Simulation summary

Crystal; System; Functional; Remark; Isotropic ¹⁷O HFCC [MHz]; Axial component of the ¹⁷O hyperfine tensor, (A∥ − A_iso)/2 [MHz]; ¹⁷O C_Q [MHz]; Voronoi spin population of the atom [electrons]
ferroelectric orthorhombic hafnium(IV) oxide; C_{O}-Ti_{Hf}, charge -1, spin 1/2, on the O site with 3 Hf at a mean 2.10 Å, about C1 symmetry, nucleus: O with 4 Hf at 2.13 to 2.25 Å, 2.86 Å from the atom with the most spin; PBEsol on HSE06 geometries; "this charge is never the stable one; the electron may be partly the host's own"; -7.52; -3.25; -1.15; 0.024